* Cr4S3Se3 in R3, -0.8% uniaxial strain along [0001]: DFT-r2SCAN net magnetization 0.00 μB/atom